Calculations on CoRaNaH6 (F-43m) with r²SCAN (remark: without LO-TO splitting) yield a highest phonon wavenumber at q = 0 (without LO–TO splitting) of 1788 1/cm. With phonons alone in r2SCAN, at 300 K, we obtain for Ru5B7 (P-6m2) an electron mean free path λ at 300 K (r2SCAN) of 24.4 nm. Calculations on TlBH4 (thallium(I) borohydride) (P42/nmc) with HSE yield a calculated direct band gap of 4.57 eV. With r²SCAN, we obtain for Ga2GeO5 (C2/m) a heat of formation of -1.9 eV/atom. Calculations on OsPaPO (P4/nmm) with r²SCAN yield a heat of formation of -2.0 eV/atom. With r²SCAN, we obtain for Be7Rh4 (P-6m2) a calculated density of 7.02 g/cm3, a cohesive energy of 4.88 eV/atom and a DOS at the Fermi level of 0.179 per eV per atom. Calculations on KSnCl3 (potassium trichlorostannate) (R3c) with r2SCAN+rVV10 (remark: without LO-TO splitting) yield a highest phonon wavenumber at q = 0 (without LO–TO splitting) of 269 1/cm. Calculations on Ta2O3BrCl3 (Cm) with r2SCAN+D4 yield a calculated density of 4.81 g/cm3 and a ΔE vs. competing phases of 14 meV atom⁻¹. With r²SCAN, we obtain for TcSiP (C2/m) a heat of formation of -0.6 eV/atom. Calculations on KTe (dipotassium ditelluride) (P63/mmc) with r²SCAN yield a total magnetic moment per atom of 0.0 μB/atom. With r²SCAN, we obtain for alpha-cesium perrhenate (I41/amd) an average volume per atom of 21 Å^3/atom. Calculations on Al4Mo2Ca (I4/mmm) with r²SCAN yield an average volume per atom of 17 Å^3/atom. Calculations on rock-salt cesium fluoride (Fm-3m) (gap: HSE06, wavelength: 589, thickness: 500) with r2SCAN with independent particles and HSE06's gap, where absorption reaches 1 per μm (remark: by direct transitions alone, 0.56 eV above the indirect gap) yield a photon energy at which the absorption coefficient reaches 1 μm⁻¹ of 7.82 eV. With r2SCAN+rVV10, we obtain for PdScO2 (P63/mmc) a heat of formation of -2.5 eV/atom. With r²SCAN, we obtain for TaDyPb2O6 (C2/c) a calculated density of 9.79 g/cm3 and a ΔE vs. competing phases of 49 meV atom⁻¹. Calculations on Ga(NH3)H3 (R3m) with r2SCAN+rVV10 yield a heat of formation of -0.2 eV/atom. Calculations on Ba3Al2Ge2 (Immm) with GGA-PBEsol yield an intrinsic (phonon-limited) resistivity along the easy transport direction at 300 K of 46.86 μΩ·cm, a ρ_max/ρ_min over crystal directions of 25.09, a phonon-limited electrical resistivity at 77 K from the Ziman formula of 19.42 μΩ·cm, a phonon-limited (1/ρ)(dρ/dT) at T = 300 K of 0.35 % per K, an electron mean free time in the Drude model at 300 K of 10.6 fs and a plasma frequency (PBEsol) of 2.12 eV. With HSE, we obtain for WSnPd2S4 (I-42m) a calculated direct band gap of 0.65 eV. Calculations on Ga2Ca3Ge (Cmcm) with r2SCAN+rVV10 yield a calculated density of 3.63 g/cm3, a ΔE vs. competing phases of 28 meV atom⁻¹, a cohesive energy of 3.44 eV/atom and a DOS at the Fermi level of 0.42 per eV per atom. Calculations on GaPBr4Cl4 (P-4m2) with r2SCAN+rVV10 yield a total magnetic moment per atom of 0.0 μB/atom. Calculations on NiAs-type titanium monoselenide with r2SCAN+rVV10 yield a heat of formation of -1.3 eV/atom. Measurements on TiSe (phase not stated) find a formation enthalpy of -222 kJ/mol (298.15 K, provisional value, uncertainty 42 kJ/mol, phase homogeneity range uncertain, calorimetry). With GGA-PBE, we obtain for Pt3Tl2Pb (P6/mmm) an average volume per atom of 23 Å^3/atom. With an independent-particle absorption spectrum (r2SCAN+D3, shifted to HSE06's gap), we obtain for KLi2NbS4 (I-42m) (remark: on HSE06's gap) an Abbe number of 8.9. Calculations on Nb2TaO3 (P-62m) with r²SCAN yield a heat of formation of -1.8 eV/atom.